Compound & Symmetry & System & Functional & Result \\
\hline
Ti3VO8 & No. 21 & -1% strain applied along the [100] axis & DFT-PBEsol & largest atomic spin magnetic moment 0.841 μ_B; strain-induced change in total energy 0.580 meV atom⁻¹; σ (uniaxial, tension positive) -1.619 GPa \\
Mn3Pd4O6F6 & I-43m & - & DFT (r2SCAN) & largest atomic spin magnetic moment 3.690 μ_B \\